Simulation summary

metal-insulator-metal structure with Pt(111) electrodes and an amorphous SiO₂ dielectric, Si atom (bonded to 2 O at 1.62 to 1.63 Å and 2 Pt at 2.29 to 2.33 Å; 2.1 Å into the amorphous SiO2 from the electrode's outer plane) in a stack by LAK ΔSCF on r2SCAN geometries (remark: atoms' shifts narrowly missed their lab check; one small model of the interface; the stack has a lower, rebuilt form; the oxide's binding energies are probably too high) -> Fermi-level-referenced Si 2p binding energy (calibrated with one measured line) 101.09 eV
sandwich of non-crystalline SiO₂ between TaN(001) slabs (oxygen content raised by 4.0 atoms per nm²), Si atom (bonded to 3 O at 1.63 to 1.65 Å and 1 N at 1.69 Å; bonded to the added N; 2.9 Å into the amorphous SiO2 from the electrode's outer plane) at interstitial N (2.0 Å into the amorphous SiO2 from the electrode's outer plane) in a stack by PBEsol ΔSCF on r2SCAN geometries (remark: atoms' shifts narrowly missed their lab check; one small model of the interface; atoms move off their sites; the oxide's binding energies are probably too high) -> Fermi-level-referenced Si 2p binding energy (calibrated with one measured line) 101.85 eV